According to HSE06 ΔSCF, a Si atom (bonded to 4 Si at 2.37 to 2.54 Å; 1.4 Å from the defect's centre; 0.3 Å into the Si from the interface) at an O vacancy (charge 0; 0.9 Å into the amorphous SiO2 from the interface) in a stack of SiO2 on Si(110) (remark: atoms' shifts narrowly missed their lab check; one small model of the interface; the frozen core made Si's shifts 12% too large in test molecules) has a Si 2p CLS vs. the same atom with the defect absent of -0.60 eV.
At the PBEsol ΔSCF on HSE06 geometries level, a Si atom (bonded to 3 O at 1.56 to 1.66 Å and 1 F at 1.66 Å; bonded to the added F; 0.6 Å into the amorphous HfO2 from the SiO2/HfO2 interface nearest the channel's upper face) at an O vacancy with added F (charge +1; at the SiO2/HfO2 interface nearest the channel's upper face) in a stack of La-incorporated HfO<sub>2</sub>/SiO<sub>2</sub> on Si(001) (remark: atoms' shifts narrowly missed their lab check; one small model of the interface; a final state kept from drawing electrons into an empty level; the frozen core made Si's shifts 12% too large in test molecules) shows a Si 2p CLS vs. the same atom with the defect absent of 1.31 eV, an initial-state component of the Si 2p CLS vs. the same atom in the defect-free cell of 1.16 eV and a core-hole screening contribution to the Si 2p shift with respect to the same atom in the absence of the defect of 0.15 eV.
At the HSE06 ΔSCF level, a Si atom (bonded to 3 O at 1.59 to 1.62 Å and 1 N at 1.69 Å; 4.2 Å from the defect's centre; 0.4 Å into the amorphous SiO2 from the interface) at interstitial O (charge +1; spin moment 1 μB; 0.6 Å into the amorphous Si3N4 from the interface) in a stack of SiO<sub>2</sub> film on Si<sub>3</sub>N<sub>4</sub> (remark: atoms' shifts narrowly missed their lab check; one small model of the interface; the mean of any spin-split line; the frozen core made Si's shifts 12% too large in test molecules) shows a Si 2p CLS vs. the same atom with the defect absent of 0.32 eV.
According to r²SCAN ΔSCF on HSE06 geometries, a Si atom (bonded to 4 N at 1.69 to 1.89 Å; 2.8 Å from the defect's centre; 0.9 Å into the amorphous Si2N2O from the interface) at an N vacancy (charge +1; 3.2 Å into the amorphous Si2N2O from the interface) in a stack of Si2N2O on Si(001) (remark: atoms' shifts narrowly missed their lab check; one small model of the interface; the frozen core made Si's shifts 12% too large in test molecules) has a Si 2p CLS vs. the same atom with the defect absent of 0.63 eV.
According to PBEsol ΔSCF on HSE06 geometries, a Si atom (bonded to 4 C at 1.81 to 1.90 Å; bonded to the added C; 5.8 Å into the 4H-SiC from the interface at the Si face (0001) of 4H-SiC) at interstitial C (charge -2; 6.6 Å into the 4H-SiC from the interface at the Si face (0001) of 4H-SiC) in a stack of SiO<sub>2</sub>/4H-SiC stack with (0001) and (000-1) interfaces (remark: atoms' shifts narrowly missed their lab check; one small model of the interface; the frozen core made Si's shifts 12% too large in test molecules) has a Si 2p BE shift (reference: mean peak position inside defect-free 4H-SiC) of -1.01 eV, a ΔE<sub>init</sub>(Si 2p) relative to the mean binding energy inside defect-free 4H-SiC of -0.96 eV and a screening contribution to the Si 2p binding-energy shift, referenced to the average peak position inside the 4H-SiC without the defect of -0.05 eV.
According to r²SCAN ΔSCF on HSE06 geometries, a Si atom (bonded to 3 O at 1.62 to 1.67 Å and 1 Si at 2.42 Å; 1.3 Å from the defect's centre; 1.1 Å into the amorphous SiO2 from the SiO2/Hf0.5Zr0.5O2 interface nearest the channel's lower face) at an O vacancy (charge 0; 2.3 Å into the amorphous SiO2 from the SiO2/Hf0.5Zr0.5O2 interface nearest the channel's lower face) in a stack of Hf<sub>0.5</sub>Zr<sub>0.5</sub>O<sub>2</sub> on SiO<sub>2</sub>/Si(001) (remark: atoms' shifts narrowly missed their lab check; one small model of the interface; includes a wider rearrangement of the stack; the frozen core made Si's shifts 12% too large in test molecules; includes this model's interface dipole) has a Si 2p core-level shift relative to the mean binding energy inside defect-free Si of 2.83 eV.
At the PBEsol ΔSCF on r²SCAN geometries level, a defect pair of a fluorine substitutional on carbon and silicon on the carbon site in 4H-SiC (4H polytype, charge +3, on the C site with 4 Si at 1.89 Å, atom: Si with 4 Si at 2.13 to 2.20 Å, part of the defect) (remark: such values missed their lab check; the frozen core may make Si's shifts 10 to 20% too large) shows a Si 2p core-level binding energy shift relative to the average over Si sites in the perfect crystal of -1.41 eV.
According to r²SCAN ΔSCF on HSE06 geometries, a Si atom (bonded to 4 Si at 2.34 to 2.37 Å; 2.6 Å from the defect's centre; 7.5 Å into the Si from the other interface) at interstitial H (charge -1; 7.9 Å into the Si from the interface) in a stack of Si<sub>4</sub>O<sub>5</sub>N<sub>2</sub>/Si(001) interface (remark: atoms' shifts narrowly missed their lab check; one small model of the interface; the frozen core made Si's shifts 12% too large in test molecules) has a Si 2p CLS vs. the same atom with the defect absent of -0.60 eV.
According to PBEsol ΔSCF on r²SCAN geometries, Si on In's site next to interstitial H in zinc-blende InP (space group F-43m) (charge 0, atom: Si with 1 H at 1.53 Å and 4 P at 2.30 to 2.82 Å, part of the defect) (remark: such values missed their lab check; one k-point can split like atoms by about 0.3 eV; the frozen core may make Si's shifts 10 to 20% too large) has a Si 2p XPS chemical shift vs. Si on the In site (q = +1) of -0.69 eV.
According to r²SCAN ΔSCF, a defect pair of silicon on the nitrogen site and a titanium substitutional on silicon in beta-Si<sub>3</sub>N<sub>4</sub> (space group P6<sub>3</sub>/m, no. 176) (charge +1, on the N site with 3 Si at 1.73 Å, atom: Si with 1 N at 2.02 Å, 2 Si at 2.21 Å and 1 Ti at 2.43 Å, part of the defect) (remark: such values missed their lab check; the frozen core may make Si's shifts 10 to 20% too large) has an E<sub>B</sub>(Si 2p) − E<sub>B</sub>(Si 2p, perfect crystal) of -2.40 eV, a Si 2p initial-state CLS vs. defect-free bulk of -1.57 eV and a core-hole screening component of the silicon 2p XPS chemical shift vs. the defect-free crystal of -0.83 eV.
According to r²SCAN ΔSCF on HSE06 geometries, a Si atom (bonded to 4 N at 1.69 to 1.81 Å; 1.7 Å from the defect's centre; 3.0 Å into the amorphous Si3N4 from the interface at the N face (000-1) of Al0.25Ga0.75N) at an N vacancy (charge +3; 4.0 Å into the amorphous Si3N4 from the interface at the N face (000-1) of Al0.25Ga0.75N) in a stack of Al<sub>0.25</sub>Ga<sub>0.75</sub>N/Si<sub>3</sub>N<sub>4</sub> heterostructure formed on the polar surfaces of Al<sub>0.25</sub>Ga<sub>0.75</sub>N (remark: atoms' shifts narrowly missed their lab check; one small model of the interface; the frozen core made Si's shifts 12% too large in test molecules) has a Si 2p core-level shift with respect to the mean binding energy in the interior of a-Si<sub>3</sub>N<sub>4</sub> without the defect of 1.10 eV.
At the HSE06 ΔSCF level, a Si atom (bonded to 3 N at 1.76 to 1.85 Å and 1 Si at 2.58 Å; 1.7 Å from the defect's centre; 4.5 Å into the amorphous Si3N4 from the interface at the Ga face (0001) of GaN) at an N vacancy (charge -1; 3.4 Å into the amorphous Si3N4 from the interface at the Ga face (0001) of GaN) in a stack of GaN/Si<sub>3</sub>N<sub>4</sub> heterostructure formed on the polar surfaces of GaN (remark: atoms' shifts narrowly missed their lab check; one small model of the interface; the frozen core made Si's shifts 12% too large in test molecules) shows a Si 2p core-level shift with respect to the mean binding energy in the interior of a-Si<sub>3</sub>N<sub>4</sub> without the defect of -1.90 eV.
According to PBEsol ΔSCF on HSE06 geometries, a Si atom (bonded to 2 Si at 2.36 Å and 1 Ge at 2.48 Å; 2.1 Å from the defect's centre; 6.0 Å into the Si0.5Ge0.5 from the interface) at a Ge vacancy (charge -2; 4.9 Å into the Si0.5Ge0.5 from the interface) in a stack of fully strained Si<sub>0.5</sub>Ge<sub>0.5</sub> epilayer on (001)-oriented silicon (remark: atoms' shifts narrowly missed their lab check; one small model of the interface; the frozen core made Si's shifts 12% too large in test molecules) has a Si 2p XPS chemical shift relative to the average binding energy inside defect-free Si<sub>0.5</sub>Ge<sub>0.5</sub> of -0.66 eV, an initial-state contribution to the Si 2p core-level shift relative to the mean line position inside defect-free Si<sub>0.5</sub>Ge<sub>0.5</sub> of -0.46 eV and a total Si 2p BE shift minus its initial-state part (ref. mean line inside defect-free Si<sub>0.5</sub>Ge<sub>0.5</sub>) of -0.20 eV.
At the PBEsol ΔSCF on HSE06 geometries level, a Si atom (bonded to 3 Si at 2.32 to 2.36 Å and 1 Ge at 2.41 Å; 3.8 Å from the defect's centre; 7.7 Å into the Si0.75Ge0.25 from the interface) at a Ge vacancy (charge -2; 7.7 Å into the Si0.75Ge0.25 from the interface) in a stack of SiO2 on Si0.75Ge0.25(001) strained to Si (remark: atoms' shifts narrowly missed their lab check; one small model of the interface; the alloy is an ordered stand-in; the frozen core made Si's shifts 12% too large in test molecules) shows a Si 2p XPS chemical shift relative to the average binding energy inside defect-free Si<sub>0.75</sub>Ge<sub>0.25</sub> of -0.70 eV, an initial-state contribution to the Si 2p core-level shift relative to the mean line position inside defect-free Si<sub>0.75</sub>Ge<sub>0.25</sub> of -0.68 eV and a total Si 2p BE shift minus its initial-state part (ref. mean line inside defect-free Si<sub>0.75</sub>Ge<sub>0.25</sub>) of -0.02 eV.
At the PBEsol ΔSCF on r²SCAN geometries level, a defect pair of a magnesium substitutional on boron and a silicon substitutional on boron in BN (space group F-43m, no. 216) (charge 0, atom: Si with 4 N at 1.64 to 1.69 Å, part of the defect) (remark: such values missed their lab check; the frozen core may make Si's shifts 10 to 20% too large) shows a Si 2p XPS chemical shift vs. Si on the B site (q = +1) of -0.82 eV.
According to HSE06 ΔSCF, a Si atom (bonded to 3 Si at 2.35 to 2.42 Å; 0.0 Å from the defect's centre; 0.4 Å into the Si from the Si/SiO2 interface at the channel's lower face) at a Si dangling bond (backed by three Si) (charge -1; 0.4 Å into the Si from the Si/SiO2 interface at the channel's lower face) in a stack of ZrO<sub>2</sub> on SiO<sub>2</sub>/Si(001) (remark: atoms' shifts narrowly missed their lab check; one small model of the interface; the frozen core made Si's shifts 12% too large in test molecules) has a Si 2p CLS vs. the same atom with the defect absent of -1.44 eV.